First-principles data

orthorhombic PdPtRhSn in Pmmm was studied in r2SCAN, where its nearest-neighbour bond length d(Pd–Pt) equals 2.79 angstrom and its nearest-neighbour bond length d(Rh–Sn) equals 2.79 angstrom.
Within r2SCAN, tetragonal Al4Ru5Sc in P4/mmm is found to have an average Bader volume of Sc of 9.5 Å3, an average Bader volume of Ru of 21.6 Å3 and an average Bader volume of Al of 5.3 Å3.
Within r2SCAN+rVV10, C6H8ClNO2 in P-1 is found to have a theoretical band gap of 3.15 eV.
cubic CoEuH6Na in F-43m was studied in r2SCAN, where its average Bader volume of Na equals 8.8 Å3, its average Bader volume of Eu equals 18.9 Å3, its average Bader volume of Co equals 10.9 Å3 and its average Bader volume of H equals 8.5 Å3.
monoclinic B2F8Ni in C2/c was studied in r2SCAN+U+rVV10, where its net magnetization equals 0.18 μB per atom.
Within r2SCAN, hexagonal C2SSbV4 in P-6m2 is found to have an electric field gradient V_zz at S of 1.68 ×10²¹ V/m², a quadrupole asymmetry parameter for sulfur of 0.00, a magnitude of C_Q(S) of 2.82 MHz and a highest S NQR frequency of 1.41 MHz.
IrPd3Ga4 in R3 was studied in r2SCAN, where its ρλ along the worst axis equals 17.8 ×10⁻¹⁶ Ω m².
tetragonal HfN2OTi in I4mm was studied in r2SCAN, where its formation energy equals -2.27 eV per atom.
SrSeO4 in I41/amd was studied in r2SCAN, where its energy separation between the two highest valence bands equals 0.00 eV.
Within r2SCAN, tetragonal B2Ru5Ta2V in P4/mbm is found to have a volume of 12.7 Å³/atom.
Within r2SCAN+rVV10, hexagonal RbTe2Y in P63/mmc is found to have a modulus of rigidity of 18.9 GPa, a Young's modulus (Y) of 47.2 GPa, a Poisson coefficient of 0.25, a density ρ of 4.85 g/cm³, a bulk modulus of 31.6 GPa and a universal anisotropy index A^U of 0.03.
monoclinic Cl4InKZn in P21/m was studied in r2SCAN+rVV10, where its m_e* (DOS) equals 0.75 m_0, its conduction band effective density of states N_c at room temperature equals 1.6e+19 per cm³, its spacing of the two lowest CBs equals 0.59 eV, its m_h* equals 1.6 m_0, its m_h* (DOS) equals 2.7 m_0 and its effective density of states in the valence band at room temperature equals 1.1e+20 per cm³.
Within r2SCAN, monoclinic Pd4Pt2Sn in C2/m is found to have a volume of 15.6 Å³/atom.
tetragonal CuMg30MnO32 in P4/mmm was studied in r2SCAN+U, where its conduction-band effective mass parallel to the ab plane equals 8.9 m_0.
orthorhombic Cl3Rb2Tl in Immm was studied in r2SCAN+rVV10, where its volume equals 34.0 Å³/atom.
tetragonal CaCoFeSi2 in I-4m2 was studied in r2SCAN, where its volume equals 15.2 Å³/atom.